Task: estimate the r²SCAN result for IrNi6Cu in P4/mmm, tetragonal.
Answer: magnetic moment 0.63 μB/atom

Task: estimate the mBEEF result for Mn4NiC2As in P-6m2, hexagonal (+1.6% biaxial strain in the (11-20) plane).
Answer: magnetic moment 1.28 μB/atom

Q: What does GGA-PBEsol give for Mn3Al2B2 in Cmmm (spins alternating (100) planes)?
A: The magnetic moment is 0.00 μB/atom.

Q: What does r2SCAN+D3(BJ) give for CrCl2 in Cmc21, orthorhombic (remark: not the ground state)?
A: The magnetic moment is 1.33 μB/atom.